At the PBEsol level, 4H diamond (C) (+1.6% uniaxial strain along [0001]) shows an energy relative to the unstrained cell of 5.411 meV/atom and a uniaxial stress, positive in tension of 19.32 GPa.

According to PBEsol, MgGeN$_{2}$ in #160 (+1.5% biaxial strain in the (0001) plane) has an energy relative to the unstrained cell of 5.195 meV/atom and a mean in-plane stress, positive in tension of 4.658 GPa.

According to PBE, CaCO3 in Pnma (+2% uniaxial strain along [001]) has an energy relative to the unstrained cell of 0.556 meV/atom and a uniaxial stress, positive in tension of 0.834 GPa.

At the MEAM (force field) level, MnFe2 in C2/m (+0.75% biaxial strain in the (001) plane) shows an energy relative to the unstrained cell of 0.636 meV/atom and a mean in-plane stress, positive in tension of 1.095 GPa.

At the PET-OMAD-S (machine-learned potential) level, Pb$_{2}$ZrSnO$_{6}$ in #25 (+1% biaxial strain in the (001) plane, other dimensions held) shows an energy relative to the unstrained cell of 2.699 meV/atom and a mean in-plane stress, positive in tension of 2.997 GPa.

At the PET-OMAD-S (machine-learned potential) level, Pt$_{2}$Si in #139 (+1% biaxial strain in the (001) plane) (remark: doubtful) shows an energy relative to the unstrained cell of 1.783 meV/atom and a mean in-plane stress, positive in tension of 2.088 GPa.

At the PET-MAD-S 1.6+D3(BJ) (machine-learned potential) level, Hf$_{3}$SnO$_{8}$ in #38 (+3.6% biaxial strain in the (001) plane) shows an energy relative to the unstrained cell of 49.54 meV/atom and a mean in-plane stress, positive in tension of 18.62 GPa.

According to SevenNet-l3i5 (machine-learned potential), Cd2SeTe in R3m (+3% biaxial strain in the (0001) plane) has an energy relative to the unstrained cell of 12.29 meV/atom and a mean in-plane stress, positive in tension of 1.931 GPa.

According to SevenNet-0 (machine-learned potential), Mn$_{2}$CoNi in #10 (-2.4% biaxial strain in the (001) plane) has an energy relative to the unstrained cell of 14.07 meV/atom and a mean in-plane stress, positive in tension of -10.05 GPa.

At the PBEsol level, In4Se3S in Pm-3m (+3% uniaxial strain along [111]) (remark: doubtful) shows an energy relative to the unstrained cell of 1.803 meV/atom.

At the LDA level, ilmenite NaSbO3 in R-3 (+1% biaxial strain in the (0001) plane) shows an energy relative to the unstrained cell of 2.267 meV/atom and a mean in-plane stress, positive in tension of 2.806 GPa.

At the PBEsol level, SrBi$_{2}$O$_{6}$ in #162 (+3% uniaxial strain along [0001], other dimensions held) shows an energy relative to the unstrained cell of 2.975 meV/atom and a uniaxial stress, positive in tension of 2.277 GPa.

According to PET-MAD-S 1.6 (machine-learned potential), Cd$_{7}$Si in #123 (+1% uniaxial strain along [001], other dimensions held) has an energy relative to the unstrained cell of 0.525 meV/atom and a uniaxial stress, positive in tension of 0.793 GPa.

At the PBEsol level, LaCuOSe in P4/nmm (+2% uniaxial strain along [100]) shows an energy relative to the unstrained cell of 2.894 meV/atom and a uniaxial stress, positive in tension of 2.704 GPa.

According to LDA, LiSbSe$_{2}$ in #8 (-3% biaxial strain in the (001) plane) (remark: doubtful) has an energy relative to the unstrained cell of 19.46 meV/atom.

According to MEAM (force field), MnFeNi$_{6}$ in #123 (-0.5% biaxial strain in the (001) plane) has an energy relative to the unstrained cell of 0.439 meV/atom and a mean in-plane stress, positive in tension of -1.258 GPa.

According to SevenNet-l3i5+D3(BJ) (machine-learned potential), ordered Sc$_{0.8}$Al$_{0.2}$N in #139 (-1% uniaxial strain along [100]) has an energy relative to the unstrained cell of 1.247 meV/atom and a uniaxial stress, positive in tension of -3.761 GPa.

At the PET-OMat-S (machine-learned potential) level, ordered Co$_{2}$Hf$_{0.5}$Zr$_{0.5}$Si$_{2}$ in #123 (+3.6% uniaxial strain along [110]) shows an energy relative to the unstrained cell of 13.72 meV/atom and a uniaxial stress, positive in tension of 8.528 GPa.

According to PET-OMAD-S (machine-learned potential), delafossite PdCoO2 in R-3m (+2% biaxial strain in the (0001) plane) has an energy relative to the unstrained cell of 9.653 meV/atom and a mean in-plane stress, positive in tension of 7.386 GPa.

According to PBE, Sr2RuNbO6 in P4/mmm (-1.5% biaxial strain in the (001) plane) has an energy relative to the unstrained cell of 7.858 meV/atom and a mean in-plane stress, positive in tension of -6.402 GPa.

According to PET-OMAD-S+D3(BJ) (machine-learned potential), ordered Hf$_{0.5}$Ti$_{0.5}$I$_{4}$ in #3 (+1% uniaxial strain along [100]) has an energy relative to the unstrained cell of 0.437 meV/atom and a uniaxial stress, positive in tension of 0.417 GPa.

At the PBEsol level, Hf3NbN4 in C2/m (+2.4% biaxial strain in the (010) plane) (remark: doubtful) shows an energy relative to the unstrained cell of 21.14 meV/atom.

At the PBEsol level, alpha-B (+3% uniaxial strain along [1-100]) shows an energy relative to the unstrained cell of 8.306 meV/atom and a uniaxial stress, positive in tension of 12.30 GPa.

According to PBE+D3(BJ), Al4Se3S in P3m1 (-1% biaxial strain in the (0001) plane) has an energy relative to the unstrained cell of 2.012 meV/atom and a mean in-plane stress, positive in tension of -1.230 GPa.